{"formula": "NaLiCu₂Te₂", "sg": "P3̄m1", "xc": "PET-OMat-S (machine-learned potential)", "second-order elastic constant C11 [GPa]": 80.96, "second-order elastic constant C12 [GPa]": 36.65, "second-order elastic constant C13 [GPa]": 14.82, "second-order elastic constant C33 [GPa]": 47.71, "second-order elastic constant C44 [GPa]": 3.64}